Calculated properties

Formula; Space group; Method; Result
monoclinic Ni4PdCu; C2/m; DFT (r2SCAN); C46 -0.5 GPa
orthorhombic Sn3SbAs4; Cmmm; DFT (r2SCAN); "C44 27.4 GPa; C55 64.1 GPa; C66 27.5 GPa"